First-principles data

- gas-phase abstraction Ru(dmbd)(CO)3 + OH → Ru(CH3C(CH2)C(CH2)CH2)(CO)3 + H2O, dmbd: 2,3-dimethylbutadiene: transition-state theory with Eckart tunneling on r2SCAN-D4//ωB97X-D3(BJ) (remark: not checked against measurements) log10 of the high-pressure-limit rate constant (cm³ molecule⁻¹ s⁻¹) at 100 °C -9.5, log10 of the high-pressure-limit rate constant (cm³ molecule⁻¹ s⁻¹) at 200 °C -9.9, log10 of the high-pressure-limit rate constant (cm³ molecule⁻¹ s⁻¹) at 300 °C -10.3, log10 of the high-pressure-limit rate constant (cm³ molecule⁻¹ s⁻¹) at 400 °C -10.7
- homogeneous gas reaction WOCl₄ + H₂ → WH(OH)Cl₄ (addition route): transition-state theory with Eckart tunneling on r2SCAN-D4//ωB97X-D3(BJ) (remark: not checked against measurements; may be far slower at low pressure) log10 of the high-pressure-limit rate constant (cm³ molecule⁻¹ s⁻¹) at 100 °C -36.8, log10 of the high-pressure-limit rate constant (cm³ molecule⁻¹ s⁻¹) at 200 °C -31.8, log10 of the high-pressure-limit rate constant (cm³ molecule⁻¹ s⁻¹) at 300 °C -28.3, log10 of the high-pressure-limit rate constant (cm³ molecule⁻¹ s⁻¹) at 400 °C -25.9
- the gas-phase reaction Ru(C2H5)Cp(CO) + C6H5OH → RuH(OC6H5)(C2H5)Cp(CO), second reactant: a molecular model of a phenolic hydroxyl; surface modeled: an oxidised carbon mask, or a resist: transition-state theory with Eckart tunneling on r2SCAN-D4//ωB97X-D3(BJ) (remark: not checked against measurements) log10 of the high-pressure-limit rate constant (cm³ molecule⁻¹ s⁻¹) at 100 °C -23.6, log10 of the high-pressure-limit rate constant (cm³ molecule⁻¹ s⁻¹) at 200 °C -22.0, log10 of the high-pressure-limit rate constant (cm³ molecule⁻¹ s⁻¹) at 300 °C -21.0, log10 of the high-pressure-limit rate constant (cm³ molecule⁻¹ s⁻¹) at 400 °C -20.2
- bimolecular gas-phase exchange TaF₅ + SiCl₄ → TaClF₄ + SiCl₃F: transition-state theory with Eckart tunneling on ωB97M-V//ωB97X-D3(BJ) (remark: not checked against measurements) log10 of the high-pressure-limit rate constant (cm³ molecule⁻¹ s⁻¹) at 100 °C -21.9, log10 of the high-pressure-limit rate constant (cm³ molecule⁻¹ s⁻¹) at 200 °C -20.4, log10 of the high-pressure-limit rate constant (cm³ molecule⁻¹ s⁻¹) at 300 °C -19.3, log10 of the high-pressure-limit rate constant (cm³ molecule⁻¹ s⁻¹) at 400 °C -18.6
- the gas-phase oxidative addition RhCl(PF3) + N2H4 → Rh(NH2)2Cl(PF3): transition-state theory with Eckart tunneling on PBE0-D3(BJ)//ωB97X-D3(BJ) (remark: the same calculation in ωB97M-V missed its lab check on rates; needs a change of spin, so may be far slower; may be far slower at low pressure; a path in another spin may be far faster) log10 k (k in cm³ molecule⁻¹ s⁻¹, 100 °C, triplet path, high-pressure limit) -20.7, log10 k (k in cm³ molecule⁻¹ s⁻¹, 200 °C, triplet path, high-pressure limit) -19.3, log10 k (k in cm³ molecule⁻¹ s⁻¹, 300 °C, triplet path, high-pressure limit) -18.4, log10 k (k in cm³ molecule⁻¹ s⁻¹, 400 °C, triplet path, high-pressure limit) -17.7
- vapor-phase conversion of IrF₆ to Ir(CH₃CH(CH₃)O)F₅ by protonolysis with CH₃CH(CH₃)OH (byproduct HF): transition-state theory with Eckart tunneling on ωB97M-V//ωB97X-D3(BJ) (remark: this method missed its lab check on rates; strong spin-orbit coupling is left out) log10 of the high-pressure-limit rate constant (cm³ molecule⁻¹ s⁻¹) at 100 °C -23.5, log10 of the high-pressure-limit rate constant (cm³ molecule⁻¹ s⁻¹) at 200 °C -21.3, log10 of the high-pressure-limit rate constant (cm³ molecule⁻¹ s⁻¹) at 300 °C -19.9, log10 of the high-pressure-limit rate constant (cm³ molecule⁻¹ s⁻¹) at 400 °C -18.8
- the gas-phase ligand exchange WOF4 + AlH3 → WH(O)F3 + AlH2F: transition-state theory with Eckart tunneling on ωB97M-V//ωB97X-D3(BJ) (remark: not checked against measurements; in ωB97M-V at 300 °C it's limited by collisions, so only an upper bound; overstated, as the saddle lies below the reactants) log10 of the high-pressure-limit rate constant (cm³ molecule⁻¹ s⁻¹) at 100 °C -9.4, log10 of the high-pressure-limit rate constant (cm³ molecule⁻¹ s⁻¹) at 200 °C -9.3, log10 of the high-pressure-limit rate constant (cm³ molecule⁻¹ s⁻¹) at 300 °C -9.3, log10 of the high-pressure-limit rate constant (cm³ molecule⁻¹ s⁻¹) at 400 °C -9.2
- gas-phase oxidative addition of H₂ to IrH(CO)₃ to form IrH₃(CO)₃: transition-state theory with Eckart tunneling on PBE0-D3(BJ)//ωB97X-D3(BJ) (remark: the same calculation in ωB97M-V missed its lab check on rates; may be far slower at low pressure) log10 of the high-pressure-limit rate constant (cm³ molecule⁻¹ s⁻¹) at 100 °C -10.7, log10 of the high-pressure-limit rate constant (cm³ molecule⁻¹ s⁻¹) at 200 °C -10.6, log10 of the high-pressure-limit rate constant (cm³ molecule⁻¹ s⁻¹) at 300 °C -10.5, log10 of the high-pressure-limit rate constant (cm³ molecule⁻¹ s⁻¹) at 400 °C -10.4
- the gas-phase addition WO2Cl2 + CH4 → W(CH3O)(OH)Cl2: transition-state theory with Eckart tunneling on r2SCAN-D4//ωB97X-D3(BJ) (remark: not checked against measurements; needs a change of spin, so may be far slower; may be far slower at low pressure; a path in another spin may be far faster; strong spin-orbit coupling is left out) base-10 logarithm of the bimolecular rate constant in cm³ molecule⁻¹ s⁻¹ for the singlet path at 100 °C in the high-pressure limit -64.3, base-10 logarithm of the bimolecular rate constant in cm³ molecule⁻¹ s⁻¹ for the singlet path at 200 °C in the high-pressure limit -53.4, base-10 logarithm of the bimolecular rate constant in cm³ molecule⁻¹ s⁻¹ for the singlet path at 300 °C in the high-pressure limit -46.3, base-10 logarithm of the bimolecular rate constant in cm³ molecule⁻¹ s⁻¹ for the singlet path at 400 °C in the high-pressure limit -41.2
- bimolecular gas-phase exchange NbCl₅ + SiH₂Cl₂ → NbHCl₄ + SiHCl₃: transition-state theory with Eckart tunneling on PW6B95-D3(BJ)//ωB97X-D3(BJ) (remark: not checked against measurements) log10 of the high-pressure-limit rate constant (cm³ molecule⁻¹ s⁻¹) at 100 °C -23.2, log10 of the high-pressure-limit rate constant (cm³ molecule⁻¹ s⁻¹) at 200 °C -21.5, log10 of the high-pressure-limit rate constant (cm³ molecule⁻¹ s⁻¹) at 300 °C -20.3, log10 of the high-pressure-limit rate constant (cm³ molecule⁻¹ s⁻¹) at 400 °C -19.5
- homogeneous gas-phase protolytic reaction between SiCl(CH₃)₃ and HCOOH producing Si(CH₃)₃(OCHO) and HCl: transition-state theory with Eckart tunneling on CCSD(T)//ωB97X-D3(BJ) (remark: the same calculation in ωB97M-V missed its lab check on rates) log10 of the high-pressure-limit rate constant (cm³ molecule⁻¹ s⁻¹) at 100 °C -29.6, log10 of the high-pressure-limit rate constant (cm³ molecule⁻¹ s⁻¹) at 200 °C -26.6, log10 of the high-pressure-limit rate constant (cm³ molecule⁻¹ s⁻¹) at 300 °C -24.5, log10 of the high-pressure-limit rate constant (cm³ molecule⁻¹ s⁻¹) at 400 °C -23.1
- insertion SiHCl₃(g) + SiH₂(g) → SiH₃SiCl₃(g): transition-state theory with Eckart tunneling on PBE0-D3(BJ)//ωB97X-D3(BJ) (remark: the same calculation in ωB97M-V missed its lab check on rates; part of the path wasn't followed, so the barrier may be higher; overstated, as the saddle lies below the reactants; may be far slower at low pressure) log10 of the high-pressure-limit rate constant (cm³ molecule⁻¹ s⁻¹) at 100 °C -9.5, log10 of the high-pressure-limit rate constant (cm³ molecule⁻¹ s⁻¹) at 200 °C -10.0, log10 of the high-pressure-limit rate constant (cm³ molecule⁻¹ s⁻¹) at 300 °C -10.5, log10 of the high-pressure-limit rate constant (cm³ molecule⁻¹ s⁻¹) at 400 °C -10.8
- gas-phase oxidative addition of H₂O to Pt(CH₃)₂ to form PtH(CH₃)₂(OH): transition-state theory with Eckart tunneling on r2SCAN-D4//ωB97X-D3(BJ) (remark: the same calculation in ωB97M-V missed its lab check on rates; may be far slower at low pressure) log10 of the high-pressure-limit rate constant (cm³ molecule⁻¹ s⁻¹) at 100 °C -20.1, log10 of the high-pressure-limit rate constant (cm³ molecule⁻¹ s⁻¹) at 200 °C -18.6, log10 of the high-pressure-limit rate constant (cm³ molecule⁻¹ s⁻¹) at 300 °C -17.5, log10 of the high-pressure-limit rate constant (cm³ molecule⁻¹ s⁻¹) at 400 °C -16.8
- homogeneous gas-phase protolytic reaction between SiCl(CH₃)₃ and CH₃OH producing Si(CH₃)₃(OCH₃) and HCl: transition-state theory with Eckart tunneling on r2SCAN-D4//ωB97X-D3(BJ) (remark: the same calculation in ωB97M-V missed its lab check on rates) log10 of the high-pressure-limit rate constant (cm³ molecule⁻¹ s⁻¹) at 100 °C -27.5, log10 of the high-pressure-limit rate constant (cm³ molecule⁻¹ s⁻¹) at 200 °C -24.8, log10 of the high-pressure-limit rate constant (cm³ molecule⁻¹ s⁻¹) at 300 °C -23.0, log10 of the high-pressure-limit rate constant (cm³ molecule⁻¹ s⁻¹) at 400 °C -21.7
- gas-phase reaction Hf(CH3O)(MeCp)2(CH3) + HOSiH2OSiH2OH → Hf(OSiH2OSiH2OH)(CH3O)(MeCp)(CH3) + MeCpH, second reactant: a molecular model of a pair of neighbouring silanols; surface modeled: silica; MeCpH: 1-methylcyclopentadiene: transition-state theory with Eckart tunneling on PW6B95-D3(BJ)//ωB97X-D3(BJ) (remark: not checked against measurements; a proton relay through the neighboring OH wasn't searched, and can be far lower) log10 of the high-pressure-limit rate constant (cm³ molecule⁻¹ s⁻¹) at 100 °C -22.1, log10 of the high-pressure-limit rate constant (cm³ molecule⁻¹ s⁻¹) at 200 °C -21.2, log10 of the high-pressure-limit rate constant (cm³ molecule⁻¹ s⁻¹) at 300 °C -20.5, log10 of the high-pressure-limit rate constant (cm³ molecule⁻¹ s⁻¹) at 400 °C -20.0
- the gas-phase ligand exchange Ir(hfac)(CO)2 + AlH3 → IrH(CO)2 + AlH2(hfac), hfac: hexafluoroacetylacetonate: transition-state theory with Eckart tunneling on r2SCAN-D4//ωB97X-D3(BJ) (remark: not checked against measurements; overstated, as the saddle lies below the reactants; the pair may be trapped as a complex) log10 of the high-pressure-limit rate constant (cm³ molecule⁻¹ s⁻¹) at 100 °C -10.3, log10 of the high-pressure-limit rate constant (cm³ molecule⁻¹ s⁻¹) at 200 °C -10.9, log10 of the high-pressure-limit rate constant (cm³ molecule⁻¹ s⁻¹) at 300 °C -11.3, log10 of the high-pressure-limit rate constant (cm³ molecule⁻¹ s⁻¹) at 400 °C -11.6
- gas-phase protolysis Mo(CH2CHCH2)Cp(CO)2 + N2H4 → Mo(NH2NH)Cp(CO)2 + CH3CHCH2: transition-state theory with Eckart tunneling on PBE0-D3(BJ)//ωB97X-D3(BJ) (remark: the same calculation in ωB97M-V missed its lab check on rates) log10 of the high-pressure-limit rate constant (cm³ molecule⁻¹ s⁻¹) at 100 °C -28.7, log10 of the high-pressure-limit rate constant (cm³ molecule⁻¹ s⁻¹) at 200 °C -25.7, log10 of the high-pressure-limit rate constant (cm³ molecule⁻¹ s⁻¹) at 300 °C -23.7, log10 of the high-pressure-limit rate constant (cm³ molecule⁻¹ s⁻¹) at 400 °C -22.2
- bimolecular gas-phase exchange MoF₆ + TiCl₄ → MoClF₅ + TiCl₃F: transition-state theory with Eckart tunneling on PW6B95-D3(BJ)//ωB97X-D3(BJ) (ωB97X-V for some structures) (remark: not checked against measurements) log10 of the high-pressure-limit rate constant (cm³ molecule⁻¹ s⁻¹) at 100 °C -20.3, log10 of the high-pressure-limit rate constant (cm³ molecule⁻¹ s⁻¹) at 200 °C -19.1, log10 of the high-pressure-limit rate constant (cm³ molecule⁻¹ s⁻¹) at 300 °C -18.3, log10 of the high-pressure-limit rate constant (cm³ molecule⁻¹ s⁻¹) at 400 °C -17.7
- gas-phase ligand exchange MoCp(CO)2(NO) + AlH3 → MoH(CO)2(NO) + AlH2Cp: transition-state theory with Eckart tunneling on ωB97M-V//ωB97X-D3(BJ) (remark: not checked against measurements; in ωB97M-V at 300 °C it's limited by the products' separation, so only an upper bound; one step's saddle wasn't found in DFT) log10 of the high-pressure-limit rate constant (cm³ molecule⁻¹ s⁻¹) at 100 °C -38.5, log10 of the high-pressure-limit rate constant (cm³ molecule⁻¹ s⁻¹) at 200 °C -31.7, log10 of the high-pressure-limit rate constant (cm³ molecule⁻¹ s⁻¹) at 300 °C -27.3, log10 of the high-pressure-limit rate constant (cm³ molecule⁻¹ s⁻¹) at 400 °C -24.2
- homogeneous gas-phase protolytic reaction between Al(CH₃)₂Cl and CH₃OH producing Al(CH₃O)(CH₃)Cl and CH₄: transition-state theory with Eckart tunneling on ωB97M-V//ωB97X-D3(BJ) (remark: this method missed its lab check on rates; overstated, as the saddle lies below the reactants) log10 of the high-pressure-limit rate constant (cm³ molecule⁻¹ s⁻¹) at 100 °C -12.0, log10 of the high-pressure-limit rate constant (cm³ molecule⁻¹ s⁻¹) at 200 °C -12.5, log10 of the high-pressure-limit rate constant (cm³ molecule⁻¹ s⁻¹) at 300 °C -12.8, log10 of the high-pressure-limit rate constant (cm³ molecule⁻¹ s⁻¹) at 400 °C -12.9
- gas-phase reaction HCl + cyclo[OSiH2OSiH2OSiH2] → HOSiH2OSiH2OSiH2Cl, second reactant: a molecular model of a siloxane ring of three Si; surface modeled: silica: transition-state theory with Eckart tunneling on PW6B95-D3(BJ)//ωB97X-D3(BJ) (remark: not checked against measurements; part of the path wasn't followed, so the barrier may be higher) log10 of the high-pressure-limit rate constant (cm³ molecule⁻¹ s⁻¹) at 100 °C -24.3, log10 of the high-pressure-limit rate constant (cm³ molecule⁻¹ s⁻¹) at 200 °C -21.8, log10 of the high-pressure-limit rate constant (cm³ molecule⁻¹ s⁻¹) at 300 °C -20.2, log10 of the high-pressure-limit rate constant (cm³ molecule⁻¹ s⁻¹) at 400 °C -19.0
- homogeneous gas reaction WO₂Cl₂ + CH₃OH → WO(CH₃O)(OH)Cl₂ (addition route): transition-state theory with Eckart tunneling on PW6B95-D3(BJ)//ωB97X-D3(BJ) (remark: not checked against measurements; may be far slower at low pressure) log10 of the high-pressure-limit rate constant (cm³ molecule⁻¹ s⁻¹) at 100 °C -19.4, log10 of the high-pressure-limit rate constant (cm³ molecule⁻¹ s⁻¹) at 200 °C -18.5, log10 of the high-pressure-limit rate constant (cm³ molecule⁻¹ s⁻¹) at 300 °C -17.8, log10 of the high-pressure-limit rate constant (cm³ molecule⁻¹ s⁻¹) at 400 °C -17.3
- gas-phase reaction WCl5 + cyclo[CH2SiH2CH2SiH2] → W(CH2SiH2CH2SiH2Cl)Cl4, second reactant: a molecular model of a carbosilane ring of two Si; surface modeled: a low-k organosilicate: transition-state theory with Eckart tunneling on r2SCAN-D4//ωB97X-D3(BJ) (ωB97X-V for some structures) (remark: not checked against measurements; strong spin-orbit coupling is left out) log10 of the high-pressure-limit rate constant (cm³ molecule⁻¹ s⁻¹) at 100 °C -26.1, log10 of the high-pressure-limit rate constant (cm³ molecule⁻¹ s⁻¹) at 200 °C -23.8, log10 of the high-pressure-limit rate constant (cm³ molecule⁻¹ s⁻¹) at 300 °C -22.2, log10 of the high-pressure-limit rate constant (cm³ molecule⁻¹ s⁻¹) at 400 °C -21.0
- gas-phase oxidative addition Ir(MeCp) + CH3OH → IrH(CH3O)(MeCp): transition-state theory with Eckart tunneling on CCSD(T)//ωB97X-D3(BJ) (remark: the same calculation in ωB97M-V missed its lab check on rates; needs a change of spin, so may be far slower; overstated, as the saddle lies below the reactants; may be far slower at low pressure; strong spin-orbit coupling is left out; its basis overbinds saddles with such heavy atoms, so the barrier is probably too low) base-10 logarithm of the bimolecular rate constant in cm³ molecule⁻¹ s⁻¹ for the singlet path at 100 °C in the high-pressure limit -9.4, base-10 logarithm of the bimolecular rate constant in cm³ molecule⁻¹ s⁻¹ for the singlet path at 200 °C in the high-pressure limit -9.3, base-10 logarithm of the bimolecular rate constant in cm³ molecule⁻¹ s⁻¹ for the singlet path at 300 °C in the high-pressure limit -9.3, base-10 logarithm of the bimolecular rate constant in cm³ molecule⁻¹ s⁻¹ for the singlet path at 400 °C in the high-pressure limit -9.4
- gas-phase reaction Si(CH3)2(N(CH3)2)2 + HOSiH2OSiH2OH → Si(CH3)2(N(CH3)2)(OSiH2OSiH2OH) + HN(CH3)2, path: proton relay through the neighboring OH; second reactant: a molecular model of a pair of neighbouring silanols; surface modeled: silica: transition-state theory with Eckart tunneling on r2SCAN-D4//ωB97X-D3(BJ) (remark: not checked against measurements; the direct proton transfer may be lower; a far lower saddle may exist) log10 of the high-pressure-limit rate constant (cm³ molecule⁻¹ s⁻¹) at 100 °C -27.8, log10 of the high-pressure-limit rate constant (cm³ molecule⁻¹ s⁻¹) at 200 °C -25.9, log10 of the high-pressure-limit rate constant (cm³ molecule⁻¹ s⁻¹) at 300 °C -24.7, log10 of the high-pressure-limit rate constant (cm³ molecule⁻¹ s⁻¹) at 400 °C -23.8
- vapor-phase conversion of NbF₅ to Nb(CH₃CH(CH₃)O)F₄ by protonolysis with CH₃CH(CH₃)OH (byproduct HF): transition-state theory with Eckart tunneling on CCSD(T)//ωB97X-D3(BJ) (remark: the same calculation in ωB97M-V missed its lab check on rates; overstated, as the saddle lies below the reactants; its basis overbinds saddles with such heavy atoms, so the barrier is probably too low) log10 of the high-pressure-limit rate constant (cm³ molecule⁻¹ s⁻¹) at 100 °C -13.1, log10 of the high-pressure-limit rate constant (cm³ molecule⁻¹ s⁻¹) at 200 °C -13.5, log10 of the high-pressure-limit rate constant (cm³ molecule⁻¹ s⁻¹) at 300 °C -13.8, log10 of the high-pressure-limit rate constant (cm³ molecule⁻¹ s⁻¹) at 400 °C -14.0
- gas-phase reaction CH3CH2OH + cyclo[CH2SiH2CH2SiH2] → CH3CH2OSiH2CH2SiH2CH3, second reactant: a molecular model of a carbosilane ring of two Si; surface modeled: a low-k organosilicate: transition-state theory with Eckart tunneling on PW6B95-D3(BJ)//ωB97X-D3(BJ) (remark: not checked against measurements) log10 of the high-pressure-limit rate constant (cm³ molecule⁻¹ s⁻¹) at 100 °C -29.9, log10 of the high-pressure-limit rate constant (cm³ molecule⁻¹ s⁻¹) at 200 °C -26.7, log10 of the high-pressure-limit rate constant (cm³ molecule⁻¹ s⁻¹) at 300 °C -24.5, log10 of the high-pressure-limit rate constant (cm³ molecule⁻¹ s⁻¹) at 400 °C -23.0
- the gas-phase ligand exchange AlH(CH3)2 + Si2H6 → AlH2(CH3) + CH3SiH2SiH3: transition-state theory with Eckart tunneling on PW6B95-D3(BJ)//ωB97X-D3(BJ) (remark: not checked against measurements) log10 of the high-pressure-limit rate constant (cm³ molecule⁻¹ s⁻¹) at 100 °C -26.4, log10 of the high-pressure-limit rate constant (cm³ molecule⁻¹ s⁻¹) at 200 °C -24.0, log10 of the high-pressure-limit rate constant (cm³ molecule⁻¹ s⁻¹) at 300 °C -22.3, log10 of the high-pressure-limit rate constant (cm³ molecule⁻¹ s⁻¹) at 400 °C -21.2
- insertion SiHCl₃(g) + SiF₂(g) → SiHF₂SiCl₃(g): transition-state theory with Eckart tunneling on PBE0-D3(BJ)//ωB97X-D3(BJ) (remark: the same calculation in ωB97M-V missed its lab check on rates; may be far slower at low pressure) log10 of the high-pressure-limit rate constant (cm³ molecule⁻¹ s⁻¹) at 100 °C -28.0, log10 of the high-pressure-limit rate constant (cm³ molecule⁻¹ s⁻¹) at 200 °C -25.1, log10 of the high-pressure-limit rate constant (cm³ molecule⁻¹ s⁻¹) at 300 °C -23.2, log10 of the high-pressure-limit rate constant (cm³ molecule⁻¹ s⁻¹) at 400 °C -21.8
- gas-phase ligand exchange Pt(MeCp)(CH3)3 + SiH2Cl2 → PtH(MeCp)(CH3)2 + SiHCl2CH3: transition-state theory with Eckart tunneling on PW6B95-D3(BJ)//ωB97X-D3(BJ) (remark: not checked against measurements; part of the path wasn't followed, so the barrier may be higher) log10 of the high-pressure-limit rate constant (cm³ molecule⁻¹ s⁻¹) at 100 °C -37.2, log10 of the high-pressure-limit rate constant (cm³ molecule⁻¹ s⁻¹) at 200 °C -32.7, log10 of the high-pressure-limit rate constant (cm³ molecule⁻¹ s⁻¹) at 300 °C -29.8, log10 of the high-pressure-limit rate constant (cm³ molecule⁻¹ s⁻¹) at 400 °C -27.7
- the gas-phase abstraction CoCl2 + SiH3 → CoCl + SiH3Cl: transition-state theory with Eckart tunneling on r2SCAN-D4//ωB97X-D3(BJ) (remark: not checked against measurements; in ωB97M-V at 300 °C it's limited by collisions, so only an upper bound; part of the path wasn't followed, so the barrier may be higher; overstated, as the saddle lies below the reactants) log10 of the high-pressure-limit rate constant (cm³ molecule⁻¹ s⁻¹) at 100 °C -9.4, log10 of the high-pressure-limit rate constant (cm³ molecule⁻¹ s⁻¹) at 200 °C -9.3, log10 of the high-pressure-limit rate constant (cm³ molecule⁻¹ s⁻¹) at 300 °C -9.3, log10 of the high-pressure-limit rate constant (cm³ molecule⁻¹ s⁻¹) at 400 °C -9.2
- gas-phase protolysis NiCp2 + HCOOH → Ni(HCOO)Cp + CpH: transition-state theory with Eckart tunneling on PBE0-D3(BJ)//ωB97X-D3(BJ) (remark: the same calculation in ωB97M-V missed its lab check on rates) log10 of the high-pressure-limit rate constant (cm³ molecule⁻¹ s⁻¹) at 100 °C -21.3, log10 of the high-pressure-limit rate constant (cm³ molecule⁻¹ s⁻¹) at 200 °C -19.8, log10 of the high-pressure-limit rate constant (cm³ molecule⁻¹ s⁻¹) at 300 °C -18.7, log10 of the high-pressure-limit rate constant (cm³ molecule⁻¹ s⁻¹) at 400 °C -18.0